(100)-oriented Fe1 Pt2 W1 surface (I4/mmm, no. 139), 3.8 Å film by PBEsol -> work function 5.16 eV
MgNi2In (P63/mmc), (10-10) surface, 11.1 Å film by v2-sregTM -> work function 4.53 eV
(010)-oriented MnP-type vanadium monosulfide surface, 6.3 Å film by r2SCAN -> work function 4.49 eV
Ta2Rh2In, (001) film, about 8 Å thick (on the ordered crystal's own axes), with Nb for the outermost Ta by rVV10 -> work function 4.64 eV
(101)-oriented B2 Nb3 surface (P4/mbm, no. 127), 8.7 Å film by r2SCAN -> work function 3.75 eV [experimental value: B2 Nb3 (P4/mbm): work function 3.35 eV (extrapolated to 0 K from linear high-temperature dependence)]
(001)-oriented Al2 Ga1 Mg2 surface (P2/m, no. 10), 13.8 Å film by MS-B86bl -> work function 4.06 eV
(11-20)-oriented C1 Nb1 Ru1 Zr1 surface (P-6m2, no. 187), 6.2 Å film by r2SCAN -> work function 3.47 eV
(001)-oriented Co2 Sc3 Zr2 surface (C2/m, no. 12), 22.3 Å film by BEEF-vdW -> work function 2.91 eV